Simulation summary

compound, case, functional, remark, result
pristine (100) surface of TiN, "reaction [C2H3O2]* + WF6 → F* + [C2H3O2]WF5* at a full inhibitor layer of acetic acid (bound by AcOH → C2H3O2* + ½ H2; 5.6 per nm²), less one molecule per cell,, 1.78 nm² surface unit cell, gas-phase pressure of 10 Pa", transition-state theory on r²SCAN+rVV10, "not checked against measurements; from a constrained structure, not a true saddle; other bonds change too; the product can fall back, so it assumes a further step that takes 1 s; with estimated vibrations", "log10 of the net rate per site in s⁻¹ at 250 °C, ignoring competing reactions -15.5; log10 of the net rate per site in s⁻¹ at 400 °C, ignoring competing reactions -12.1; log10 of the net rate per site in s⁻¹ at 550 °C, ignoring competing reactions -9.9"
bare Mo(110), "reaction [CHO2]* + Mo(CO)6 → [CHO2]Mo(CO)5* + CO at a full inhibitor layer of HCOOH (bound by HCOOH → CHO2* + ½ H2; 7.2 per nm²), less one molecule per cell,, 1.54 nm² cell, gas at 10 Pa", transition-state theory on rev-vdW-DF2//r²SCAN+rVV10, not checked against measurements; with estimated vibrations, "log10 of the net rate per site in s⁻¹ at 150 °C, ignoring competing reactions -14.2; log10 of the net rate per site in s⁻¹ at 250 °C, ignoring competing reactions -11.9; log10 of the net rate per site in s⁻¹ at 350 °C, ignoring competing reactions -10.3"
amorphous SiO2 with 4.1 OH per nm², "reaction [C4H9O3P]H* + Mo(NtBu)2(NMe2)2 → [C4H9O3P]Mo(NtBu)2(NMe2)* + HNMe2 (Mo(NtBu)2(NMe2)2 = bis(tert-butylimido)bis(dimethylamido)molybdenum) at a full inhibitor layer of butylphosphonic acid (bound by BuPO3H2 + OH* → PC4H10O3* + H2O; 3.4 per nm²), 1.45 nm² cell, gas at 10 Pa", transition-state theory on r²SCAN+rVV10, "not checked against measurements; from a constrained structure, not a true saddle; one patch of a glass that a learned potential made; the slab has a lower form; with estimated vibrations", "log10 of the net rate per site in s⁻¹ at 150 °C, ignoring competing reactions 2.3; log10 of the net rate per site in s⁻¹ at 250 °C, ignoring competing reactions 0.5; log10 of the net rate per site in s⁻¹ at 350 °C, ignoring competing reactions -0.8"
amorphous Al2O3 with 7.2 OH per nm², "reaction Mo(CO)6 → Mo(CO)5* + CO at a full inhibitor layer of benzenethiol (bound by PhSH + OH* → C6H5S* + H2O; 2.7 per nm²), 1.11 nm² cell, gas at 10 Pa", transition-state theory on rev-vdW-DF2//r²SCAN+rVV10, not checked against measurements; an unconfirmed saddle; one patch of a glass that a learned potential made; the slab has a lower form; with estimated vibrations, "log10 of the net rate per site in s⁻¹ at 150 °C, ignoring competing reactions -24.9; log10 of the net rate per site in s⁻¹ at 250 °C, ignoring competing reactions -20.2; log10 of the net rate per site in s⁻¹ at 350 °C, ignoring competing reactions -17.0"
amorphous HfO₂ with 6.7 OH/nm², "reaction O-H* + Ru(C6H6)(chd) → O-Ru(chd)(C6H6·H)* (Ru(C6H6)(chd) = (benzene)(1,3-cyclohexadiene)ruthenium), 1.19 nm² surface unit cell, gas-phase pressure of 10 Pa", transition-state theory on ωB97M-V//r²SCAN+rVV10, "r2SCAN+rVV10 missed its lab check on sticking probabilities; a lower path may exist; one patch of a glass that a learned potential made; the product can fall back, so it assumes a further step that takes 1 s; with estimated vibrations", "log10 of the net rate per site in s⁻¹ at 150 °C, ignoring competing reactions -17.6; log10 of the net rate per site in s⁻¹ at 250 °C, ignoring competing reactions -14.1; log10 of the net rate per site in s⁻¹ at 350 °C, ignoring competing reactions -14.2; log10 of the net rate per site in s⁻¹ at 450 °C, ignoring competing reactions -14.3"
amorphous Ta₂O₅ with 4.7 OH/nm², "reaction [C4H9S]* + Hf(NMe2)4 → NMe2* + [C4H9S]Hf(NMe2)3 (Hf(NMe2)4 = tetrakis(dimethylamido)hafnium) at a full inhibitor layer of butanethiol (bound by BuSH + OH* → C4H9S* + H2O; 3.1 per nm²), less one molecule per cell,, 1.27 nm² surface unit cell, gas-phase pressure of 10 Pa", transition-state theory on rev-vdW-DF2//r²SCAN+rVV10, not checked against measurements; no saddle was found; one patch of a glass that a learned potential made; the products lie above the transition state; the slab has a lower form; with estimated vibrations, "log10 of the net rate per site in s⁻¹ at 150 °C, ignoring competing reactions 3.9; log10 of the net rate per site in s⁻¹ at 250 °C, ignoring competing reactions 2.2; log10 of the net rate per site in s⁻¹ at 350 °C, ignoring competing reactions 0.9"
amorphous Si₃N₄ with 4.3 NH₂ and 4.3 NH per 100 Å² of surface, "reaction N-H* + Ru(dmpd)2 → N-Ru(dmpd)* + Hdmpd (Ru(dmpd)2 = bis(2,4-dimethylpentadienyl)ruthenium) at a full inhibitor layer of acetylacetone (enol) (bound by Hacac + NH2* → C5H7O2* + NH3; 3.4 per nm²), less one molecule per cell,, 1.16 nm² surface unit cell, gas-phase pressure of 10 Pa", transition-state theory on ωB97M-V//r²SCAN+rVV10, not checked against measurements; a higher saddle may lie on the way; its edge-sharing tetrahedra may be unusually reactive; one patch of a glass that a learned potential made; the slab has a lower form; with estimated vibrations, "log10 of the net rate per site in s⁻¹ at 150 °C, ignoring competing reactions -24.1; log10 of the net rate per site in s⁻¹ at 250 °C, ignoring competing reactions -19.9; log10 of the net rate per site in s⁻¹ at 350 °C, ignoring competing reactions -17.0"
Cu(111) (clean surface), "reaction RuO4 → RuO3* + O* at a full inhibitor layer of acetylacetone (enol) (bound by Hacac → C5H7O2* + ½ H2; 2.7 per nm²), less one molecule per cell,, 1.48 nm² surface unit cell, gas-phase pressure of 10 Pa", transition-state theory on optB88-vdW//r²SCAN+rVV10, "not checked against measurements; the product can fall back, so it assumes a further step that takes 1 s; with estimated vibrations", "log10 of the net rate per site in s⁻¹ at 150 °C, ignoring competing reactions -7.2; log10 of the net rate per site in s⁻¹ at 250 °C, ignoring competing reactions -5.7; log10 of the net rate per site in s⁻¹ at 350 °C, ignoring competing reactions -4.7"
"H-capped silicon (100)-(2×1) surface, one H on each atom of the dimers", "reaction MoCl5 → MoCl4* + Cl* (opening one of the surface's Si-Si bonds), 1.18 nm² surface unit cell, gas-phase pressure of 10 Pa", transition-state theory on r²SCAN+rVV10, "this method missed its lab check on sticking probabilities; a lower path may exist; the product can fall back, so it assumes a further step that takes 1 s; with estimated vibrations", "log10 of the net rate per site in s⁻¹ at 150 °C, ignoring competing reactions -6.7; log10 of the net rate per site in s⁻¹ at 250 °C, ignoring competing reactions -7.8; log10 of the net rate per site in s⁻¹ at 350 °C, ignoring competing reactions -8.7; log10 of the net rate per site in s⁻¹ at 450 °C, ignoring competing reactions -9.4"
Co(0001) (clean surface), "reaction Hf(NMe2)4 → Hf(NMe2)3* + NMe2* (Hf(NMe2)4 = tetrakis(dimethylamido)hafnium) at a full inhibitor layer of (dimethylamino)trimethylsilane (bound by SiMe3(NMe2) → SiC5H14N* + ½ H2; 2.0 per nm²), 1.47 nm² surface unit cell, gas-phase pressure of 10 Pa", transition-state theory on optB88-vdW//r²SCAN+rVV10, "not checked against measurements; a structure isn't fully relaxed; from a constrained structure, not a true saddle; the final products' energy is unknown; the inhibitors move aside, over an unknown barrier; with estimated vibrations", "log10 of the net rate per site in s⁻¹ at 150 °C, ignoring competing reactions -20.9; log10 of the net rate per site in s⁻¹ at 250 °C, ignoring competing reactions -17.9; log10 of the net rate per site in s⁻¹ at 350 °C, ignoring competing reactions -15.9"
bare W(110), "reaction MoCp2H2 → MoH(C5H5)2* + H* (MoCp2H2 = bis(cyclopentadienyl)dihydridomolybdenum) at a full inhibitor layer of butanethiol (bound by BuSH → C4H9* + S* + ½ H2; 2.7 per nm²), 1.48 nm² cell, gas at 10 Pa", transition-state theory on rev-vdW-DF2//r²SCAN+rVV10, "not checked against measurements; a spectator ligand has slipped on or left its metal; an unconfirmed saddle; assumes that the H is carried off; the inhibitors move aside, over an unknown barrier; the top may be a constrained point on the way into the layer; with estimated vibrations", "log10 of the net rate per site in s⁻¹ at 150 °C, ignoring competing reactions -1.5; log10 of the net rate per site in s⁻¹ at 250 °C, ignoring competing reactions -1.4; log10 of the net rate per site in s⁻¹ at 350 °C, ignoring competing reactions -1.3"
amorphous TiO2 with 4.1 OH per nm², "reaction [C2H5O]* + MoO2Cl2 → Cl* + [C2H5O]MoO2Cl at a full inhibitor layer of ethanol (bound by EtOH + OH* → C2H5O* + H2O; 4.1 per nm²), 1.46 nm² cell, gas at 10 Pa", transition-state theory on ωB97M-V//r²SCAN+rVV10, not checked against measurements; in the adsorbed product the ligand only bridges to the surface; no saddle was found; one patch of a glass that a learned potential made; the products lie above the transition state; with estimated vibrations, "log10 of the net rate per site in s⁻¹ at 250 °C, ignoring competing reactions 4.1; log10 of the net rate per site in s⁻¹ at 400 °C, ignoring competing reactions 4.1; log10 of the net rate per site in s⁻¹ at 550 °C, ignoring competing reactions 4.0"
Ru(0001) (clean surface), "reaction Ru(tmm)(CO)3 → Ru(tmm)(CO)2* + CO* (Ru(tmm)(CO)3 = tricarbonyl(trimethylenemethane)ruthenium) at a full inhibitor layer of trimethylamine (bound by NMe3 → C3H8N* + ½ H2; 3.2 per nm²), less one molecule per cell,, 1.57 nm² surface unit cell, gas-phase pressure of 10 Pa", transition-state theory on rev-vdW-DF2//r²SCAN+rVV10, "not checked against measurements; from a constrained structure, not a true saddle; the inhibitors move aside, over an unknown barrier; the top may be a constrained point on the way into the layer; with estimated vibrations", "log10 of the net rate per site in s⁻¹ at 150 °C, ignoring competing reactions -2.3; log10 of the net rate per site in s⁻¹ at 250 °C, ignoring competing reactions -2.0; log10 of the net rate per site in s⁻¹ at 350 °C, ignoring competing reactions -1.8"
amorphous InGaZnO₄ with 6.9 OH/nm², "reaction Ru(tmm)(CO)3 → Ru(tmm)(CO)2* + CO (Ru(tmm)(CO)3 = tricarbonyl(trimethylenemethane)ruthenium), 1.16 nm² surface unit cell, gas-phase pressure of 10 Pa", transition-state theory on HSE06-D3(BJ)//r²SCAN+rVV10, r2SCAN+rVV10 missed its lab check on sticking probabilities; one patch of a glass that a learned potential made; the slab has a lower form; with estimated vibrations, "log10 of the net rate per site in s⁻¹ at 150 °C, ignoring competing reactions -9.9; log10 of the net rate per site in s⁻¹ at 250 °C, ignoring competing reactions -8.1; log10 of the net rate per site in s⁻¹ at 350 °C, ignoring competing reactions -6.9; log10 of the net rate per site in s⁻¹ at 450 °C, ignoring competing reactions -6.0"
hydroxylated m-ZrO₂(1̄11) with 4.5 bridging OH/nm², "reaction Zr(NMe2)4 → Zr(NMe2)3* + NMe2* (Zr(NMe2)4 = tetrakis(dimethylamido)zirconium) at a full inhibitor layer of (dimethylamino)trimethylsilane (bound by SiMe3(NMe2) + H* → SiC3H9* + C2H7N; 3.0 per nm²), less one molecule per cell,, 1.33 nm² surface unit cell, gas-phase pressure of 10 Pa", transition-state theory on ωB97M-V//r²SCAN+rVV10, "not checked against measurements; from a constrained structure, not a true saddle; other bonds change too; the product can fall back, so it assumes a further step that takes 1 s; with estimated vibrations", "log10 of the net rate per site in s⁻¹ at 150 °C, ignoring competing reactions -4.0; log10 of the net rate per site in s⁻¹ at 250 °C, ignoring competing reactions -4.8; log10 of the net rate per site in s⁻¹ at 350 °C, ignoring competing reactions -6.5"